{"compound": "La₂SnTe", "space_group": "R3̄m", "method": "r²SCAN+rVV10", "calculated band gap [eV]": 0.0}
{"compound": "Al3BC3", "space_group": "P63/mmc", "method": "hybrid DFT (HSE06)", "magnetic moment [μB/atom]": 0.0}
{"compound": "Zr₃Te₄S₂", "space_group": "P3m1", "method": "HSE06+D3", "calculated band gap [eV]": 0.0}
{"compound": "β-CsBiS2", "space_group": "P21/c", "method": "r²SCAN+rVV10", "formation energy [eV/atom]": -0.9}
{"compound": "Ag₂AuBr₆", "space_group": "P1̄", "method": "DFT (r2SCAN)", "formation energy [eV/atom]": -0.3}
{"compound": "CaCu₂S₂", "space_group": "P3̄m1", "method": "DFT (r2SCAN)", "bulk modulus [GPa]": 83}
{"compound": "Na₂HoMoO₄(PO₄)", "space_group": "Ibca", "method": "DFT (r2SCAN)", "formation energy [eV/atom]": -2.7}
{"compound": "TiMo₄", "space_group": "R3̄m", "method": "DFT (r2SCAN)", "calculated band gap [eV]": 0.0}